First-principles data

Al2InSe2S2 (space group Cm) | DFT (r2SCAN) (remark: doubtful: the cell and its end members may not have kept one structure) | formation energy referenced to the C2/m phases of In3Se2S2 and Al3Se2S2 38.78 meV/atom